HISS + transition-state theory with a kT/h prefactor gives dangling bond on a silicon atom with two Si and one O nearest neighbors, in the vicinity of the HfSiO4/Si(001) interface (0.6 Å into the Si from interface 2, the lower (001) face of Si against HfSiO4, total charge 0, reaction: Si• + H2 → Si-H + H) (remark: one path at one site in one model; the released atom ends up bonded, not free; the same calculation in HSE06 missed its lab check) a log10 of the zero-point-corrected forward rate per second (at 125 °C) of 2.5, a log10 of the zero-point-corrected forward rate per second (at 400 °C) of 7.0, a log10 of the zero-point-corrected reverse rate per second (at 125 °C) of -3.6 and a log10 of the zero-point-corrected reverse rate per second (at 400 °C) of 3.4.